crystal & space group & system & theory & computed energy band gap [eV] \\
\hline
rhombohedral Ti$_{2}$Fe$_{3}$P$_{2}$ & R3m, #160 & cell parameters taken from Ti$_{2}$Ru$_{3}$P$_{2}$ & DFT (r2SCAN) & 0.8 \\
triclinic NbS$_{2}$F$_{2}$ & P-1, #2 & at a pressure of 2 GPa & DD-RSH-CAM & 3.4 \\